Computed values

With r2SCAN, we obtain for an O atom (neighbours Zn at 1.99 Å (which has 4 O), Zn at 2.01 Å (4 O), Zn at 2.11 Å (4 O), In at 2.18 Å (6 O)) in amorphous oxide with a metal composition of In:Ga:Zn = 1:1:4 (quenched sample no. 4, free of defects) (remark: not checked against measurements; a learned potential made the glass) an initial-state chemical shift of the O 1s binding energy from its mean in the defect-free film of 0.19 eV.

With r2SCAN, we obtain for an O atom (bonded to 1 In, 1 Ga and 2 Zn; 3.98 Å from the defect) at interstitial H (charge -1; as H on metal; nearest metals In at 1.8 Å, In at 2.0 Å, In at 3.0 Å, Ga at 3.0 Å and Zn at 3.2 Å) in amorphous oxide with a metal composition of In:Ga:Zn = 2:1:2 (remark: such values missed their lab check; a learned potential made the glass; usually not the lowest form at this charge) a C_Q (e²qQ/h) of ¹⁷O of 3.43 MHz and an electric-field-gradient (EFG) asymmetry η of 0.62.

With r²SCAN with a full core hole, we obtain for an O atom (neighbours Ga at 1.89 Å (which has 4 O), Zn at 2.10 Å (4 O), In at 2.24 Å (6 O), In at 2.27 Å (6 O)) in amorphous In-Ga-Zn oxide (In:Ga:Zn = 5:1:3) (defect-free, quenched sample 3, 1 eV broadening, energy scale calibrated to ZnO's measured peak) (remark: not checked against measurements; a learned potential made the glass) a maximum cross-section σ_max of the 1st of 2 O K-edge absorption peaks of 1.11 Mb and an O K-edge absorption cross section at the 2nd of 2 peaks of 0.88 Mb.

Calculations on C2H2(ads) on TiSi2(021) (C49 structure, Si termination, a < c < b) with rev-vdW-DF2 (remark: this method missed its lab check) yield a binding energy to the surface (negative if bound) of -2.42 eV and a ΔE_form (ref. CH4(g) and H2(g)) of 2.09 eV.

With r2SCAN, we obtain for polar orthorhombic (Pca21) Hf0.5Zr0.5O2 with La on 6.25% of the cation sites and Ta on 6.25% of the cation sites (stress-free, one quasi-random Hf14Zr14La2Ta2O64 cell, uniform polarization reversal with the polar and spacer layers swapping roles) (remark: the same calculation in r2SCAN+rVV10 missed its lab check; another path to the same state is lower; real films switch at far lower fields) a theoretical intrinsic coercivity from the steepest slope of the polarization-reversal path, forward of 8.5 MV/cm and an E_c (intrinsic, max. path slope, backward) of 9.9 MV/cm.

Calculations on a B-on-Si substitution in low quartz (SiO2) (charge -1, atom: Si with 4 O at 1.58 to 1.64 Å, 2.9 Å from the defect) with PBEsol ΔSCF on r²SCAN geometries (remark: such values missed their lab check; the frozen core may make Si's shifts 10 to 20% too large) yield a change in silicon 2p binding energy from its perfect-crystal value of -1.19 eV.

Calculations on adsorbed H2O on bare Ru(10-10) (adsorbed without dissociation, 1.09/nm²) with RPBE yield a shortest bond from adsorbate O to surface Ru of 2.37 Å.

With PBE0-D3(BJ)//ωB97X-D3(BJ), we obtain for the ionizing collision of an electron with a free MoF2(OH) molecule producing MoF(OH) + F⁺ + 2e (remark: not checked against measurements) a minimum energy thermochemically required for the reaction at 0 K of 22.82 eV.